Task: estimate the ωB97X-D3(BJ) result for gaseous SiCpH3⁻ (doublet, anion of: (cyclopentadienyl)silane) (remark: the ion is at best metastable).
Answer: minimum center–ligand bond length r(Si–C) 2.562 Å, longest Si(center)–C(ligand) distance 3.648 Å, minimum center–ligand bond length r(Si–H) 1.494 Å, longest Si(center)–H(ligand) distance 1.540 Å, minimum cyclopentadienyl–silicon–hydrogen angle 64 deg and ∠(Cp–Si–H)_max 154 deg

Task: estimate the rev-vdW-DF2//r2SCAN+rVV10 result for S-adsorbed NiAl(110) (θ = 8.7 S/nm², initially adsorbate-free surface) (0.92 nm² cell) (remark: a rebuilt layer, which a real surface needn't reach; r2SCAN+rVV10 missed its lab check on level shifts).
Answer: work function (WF) 5.57 eV and work function change relative to the unmodified surface 0.69 eV

Task: estimate the HSE result for a silicon dangling bond with three silicon back bonds near the interface of Al2O3 on SiO2/Si(001) (0.5 Å into the Si from interface 1, the upper (001) face of Si against SiO2, Fermi level at the VBM of Si, against H2 molecules) (remark: one site in one model; not checked against measurements).
Answer: E^f (q = +1), H-passivated site as reference 1.35 eV, E^f (q = 0), H-passivated site as reference 1.19 eV and E^f (q = -1), H-passivated site as reference 1.98 eV

Task: estimate the r²SCAN result for the N-for-O substitution in amorphous In-Ga oxide with 3 In to every 1 Ga (at an O site originally bonded to Ga at 1.89 Å, Ga at 1.98 Å, In at 2.15 Å, In at 2.45 Å) (remark: a learned potential made the glass; not checked against measurements, and a related check on crystals missed; the RPA puts such levels lower in energy; one site in one model).
Answer: (-1/+1) level's depth below the conduction band minimum 0.22 eV

Task: estimate the r2SCAN+rVV10 result for the band of the bend of OH bonded to two Al (the 3rd highest in wavenumber of 3 such; one mode per cell) at the reacting site before the step O-H* + HfCl4 → O-HfCl3* + HCl on hydroxylated α-Al2O3(0001) (15.3 bridging OH/nm²) (1.4 nm² cell) (remark: not checked against measurements; less sure, as it couples to atoms that were held).
Answer: out-of-plane IR intensity per cell 2.2 km/mol

Q: What does HSE06 ΔSCF on r2SCAN+rVV10 geometries give for a Zr atom (in C7H13N2Zr; bonded to 2 N and 5 C, and to O of the surface) of the adsorbed product of the step O-Zr(C5H5)(NMe2)2* + NH3 → O-Zr(C5H5)(NH2)(NMe2)* + HNMe2 (earlier: ZrCp(NMe2)3 binds at O-H and loses NMe2 as HNMe2) on (101) face of alpha-cristobalite SiO2 carrying 4.9 hydroxyls per square nanometre as single silanols (coverage 0.61 per nm²) (remark: its lab check passed, but had no case like this; its calibration, in a metal, may not carry over; the product may have lower forms; less sure for a transition metal in a compound)?
A: The Zr 3d5/2 binding energy (referenced to the vacuum level of the adsorbate-free surface, calibrated to one measured line) is 186.44 eV.

Q: What does r2SCAN+rVV10//rev-vdW-DF2 give for the CH2CO/Mo(111) adsorption system (remark: the same calculation in rev-vdW-DF2 missed its lab check on binding energies)?
A: The harmonic ΔG_ads at 200 °C, 10 Pa is -1.59 eV, the harmonic ΔG_ads at 300 °C, 10 Pa is -1.33 eV and the harmonic ΔG_ads at 400 °C, 10 Pa is -1.06 eV.

Task: estimate the r2SCAN+rVV10 result for the PtS2-on-GaS bilayer (parallel, AbbA BcA → AbbA CaB sliding) (sites lettered from the bottom, anions in capitals, strained to a common lattice) (remark: not checked against measurements).
Answer: sliding barrier (out of AbbA BcA stacking) 17.46 meV per unit cell, sliding barrier per area (out of AbbA BcA stacking) 1.598 meV/Å² and sliding barrier (out of AbbA CaB stacking) 15.63 meV per unit cell

Q: What does r2SCAN+rVV10 give for Re grown pseudomorphically on the clean MgO(100) surface?
A: The biaxial strain ε vs. bcc (100) at equal volume per atom (tensile > 0) is -3.7 %.

Task: estimate the LAK on r2SCAN geometries result for an H atom (of a hydroxyl; nearest O at 0.976 and 2.00 Å; its O has Zn at 1.95 Å (which has 4 O), Zn at 2.00 Å (4 O), Zn at 2.33 Å (5 O)) at interstitial H (charge -1; as a hydroxyl; nearest metals Zn at 2.3 Å, Zn at 2.4 Å, Ga at 2.4 Å, Zn at 2.7 Å and Zn at 2.9 Å) in non-crystalline In–Ga–Zn oxide with [In]:[Ga]:[Zn] = 1:3:6 (remark: such values missed their lab check, which had only other elements; a learned potential made the glass; metals trap two of the electrons, and in HSE06 such forms are almost never as stable as charge +1).
Answer: quadrupolar coupling C_Q(²H) 0.258 MHz and quadrupole asymmetry parameter η 0.04

Q: What does HSE06 ΔSCF on r2SCAN geometries give for F on O's site next to a vacancy of O in cubic Y2O3 in Ia-3 (charge +1, atom: Y with 4 O at 2.22 to 2.30 Å and 1 F at 2.35 Å, 2.3 Å from the defect) (remark: such values missed their lab check, which had only other elements)?
A: The Y 3d core-level shift relative to the same site in the perfect crystal is 0.06 eV and the Y 3d binding energy minus its site-averaged value in the defect-free lattice is 0.03 eV.

Q: What does rev-vdW-DF2 give for the reaction Mo(NH2)Cp2* → MoCp2(NH)* + H* on Mo/N-terminated β-Mo2N(001)?
A: The transition-state N–H bond length for the bond being broken is 1.40 Å, the abs(ν_imag) at the TS, rigid slab is 1305 cm-1, the Q_ads^TS (Bader, net) is -1.01 e and the ΔE_ZPE‡ for the forward reaction is -0.21 eV.

Task: estimate the LDA + Landauer transport result for the (33-62) twinning boundary in the WC-type phase of TaN (remark: the same calculation in r2SCAN missed its lab check on pure metals' clean boundaries; sensitive to the cell, as the crystal has few channels; its magnetic state is unsure).
Answer: area-normalized resistance 41.3 fΩ m², 1 − T̄ (T̄ = mean electron transmission probability) 65.4 % and area-normalized Landauer conductance 0.01582 ×10¹⁵ S/m²

Task: estimate the r2SCAN+rVV10 result for Hf(NMe2)4 adsorbed on fluorinated monoclinic HfO2(-111), with 18.3 F per nm² (coverage 0.76 per nm², intact) (remark: the surface is metastable, as it has a lower form; a bond of the surface opens).
Answer: surface preparation energy (distortion to the adsorption geometry) 2.33 eV, E_def(adsorbate) 2.29 eV, interaction energy between the distorted adsorbate and distorted surface -7.15 eV and E_ads,nl (nonlocal dispersion part of the adsorption energy) -0.94 eV

Task: estimate the RPBE//rev-vdW-DF2 result for atomic F adsorbed on Si-terminated NiSi2(111) (remark: the same calculation in rev-vdW-DF2 missed its lab check).
Answer: adsorption energy (negative values indicate binding) -5.01 eV and formation energy (reference species: HF(g), H2(g)) -1.33 eV

Q: What does transition-state theory on rev-vdW-DF2//r2SCAN+rVV10 give for the reaction SiH4(g) → SiH3* + H* (dissociative adsorption) at the two atoms of the upper terrace's last dimer (bare Si and bare Si) on otherwise H-covered Si(001)-2×1 with rebonded SB steps (4.73 nm² cell) (remark: r2SCAN+rVV10 missed its lab check on barriers)?
A: The log10 of the reaction rate per free site in s⁻¹ from the gas at 1 Torr and 400 °C is 2.0, the log10 of the reaction rate per free site in s⁻¹ from the gas at 1 Torr and 600 °C is 2.2, the log10 of the reaction rate per free site in s⁻¹ from the gas at 1 Torr and 800 °C is 2.4, the log10 of the reaction rate per free site in s⁻¹ from the gas at 1 Torr and 1000 °C is 2.6 and the log10(k/s⁻¹) from the adsorbed state at 400 °C is 8.9.